Simulation summary

| Compound | Case | Method | Remark | Quadrupole coupling C_Q of ¹⁷O [MHz] |
|---|---|---|---|---|
| amorphous InGaZnO4 of low density (4.75 g/cm³) | O atom (bonded to 1 In and 2 Ga; 3.07 Å from the defect) at an O vacancy (charge 0; the missing O was bonded to 2 In and 1 Ga; nearest metals In at 1.5 Å, Ga at 1.9 Å, Zn at 3.0 Å, In at 3.1 Å and Ga at 3.4 Å) | LAK on r2SCAN geometries | such values missed their lab check; a learned potential made the glass; includes a lasting rearrangement of the glass | 4.84 |